First-principles data

[HSE06-D3(BJ)//r2SCAN+rVV10 with a CCSD(T) cluster correction] mono-H-terminated Si(111), one H per top-layer Si, etch step (*Si)2Si(OH)2 + H2O(g) + NH3(g) → (*Si)Si(OH)3 + *SiH + NH3(g) (H2O breaking the Si-Si back bond, with NH3 as the proton's relay; once the site has reacted with 1 H2O), 1.15 nm² surface cell (remark: r2SCAN+rVV10 missed its lab check on barriers; a higher saddle may lie on the way): activation barrier (from the adsorbed state) = 1.28 eV, transition-state energy (relative to the separated reactants) = 0.39 eV, reverse barrier (from the adsorbed products) = 1.69 eV
[rev-vdW-DF2//r2SCAN+rVV10] amorphous SiO2 surface with an OH density of 4.1 nm⁻², reaction benzotriazole → C6H4N3* + H* (by N-H scission, opening one of the surface's Si-O bonds), 1.45 nm² supercell (remark: r2SCAN+rVV10 missed its lab check on barriers; one patch of a glass that a learned potential made; the slab has a lower form): activation barrier (from the adsorbed state) = 1.81 eV, transition-state energy (relative to the separated reactants) = 0.42 eV